First-principles data

Compound; Symmetry; Case; Theory; Remark; Result
Ga2Al3; R-3m, rhombohedral; neutral interstitial Al (Al_i), 65-atom cell; GGA-PBEsol; doubtful: a label or description may not fit the structure that was computed; largest host-atom relaxation distance 2.548 Å
CaRuCoSi2; I-4m2, tetragonal; (100) surface, 10.0 Å film; GGA-PBEsol; -; surface energy per unit area 2.09 J m⁻²
WRu2Ga; P4/mmm, tetragonal; (110) surface, 4.2 Å film; optB88-vdW; -; density of states within about 0.2 eV of the Fermi energy 0.777 states/eV per atom
Ba6Ga5N; R-3c, rhombohedral; Sn-for-Ga substitution (Sn_Ga) (4-fold site), 1 in 10; r²SCAN; doubtful: the average over energy may be far from the value at the Fermi level itself, and can even change the other way; density of states within about 0.4 eV of the Fermi energy 0.447 states/eV per atom
TiCoNi4Al4; P1, triclinic; neutral missing Ni atom (v_Ni) (next to 6 Al and 2 Ti), 30-atom cell, from the pure elements; HSE; doubtful: it includes the strain energy of another functional's geometry; defect formation energy 1.35 eV
InAl3As3Sb; Cm, monoclinic; -; GGA-PBEsol; -; K0 63 GPa
CsBr; -; (10-10) film, about 13 Å thick, with K for the outermost Cs; r²SCAN; -; E_vac − E_CBM 1.01 eV
Sr3Sn2O7; Cmcm, orthorhombic; -; HSE; -; "theoretical maximum gap around the Fermi energy 4.091 eV; theoretical E_gap (HOMO-LUMO) 4.091 eV"
Hf3Nb3TiC7; Cm, monoclinic; neutral missing C atom (v_C) (site 2 of 7), 42-atom cell, from the pure elements; HSE; doubtful: it includes the strain energy of another functional's geometry; defect formation energy -0.34 eV
Y2Co12P7; P-6, hexagonal; As-for-P substitution (As_P) (site 1 of 3), 1 in 14; r2SCAN+rVV10; doubtful: the cells may differ in a second way, such as a distortion that only some of them made, so their differences needn't come from the stated change; "density of states within about 0.4 eV of the Fermi energy 0.464 states/eV per atom; near-EF spin polarization 12.62 %; total magnetic moment per cell 12.41 μB; largest single-site spin moment (m_max) 1.245 μB"
Mo2SeTe3; C2/m, monoclinic; sheet, 1 layer; rev-vdW-DF2; -; ΔHf -0.27 eV per atom
Ba6Ni5O15; R32, rhombohedral; neutral missing Ba atom (v_Ba) (8-fold site), 26-atom cell; r²SCAN; -; "total magnetic moment per cell 2 μB; largest single-site spin moment (m_max) 1.132 μB"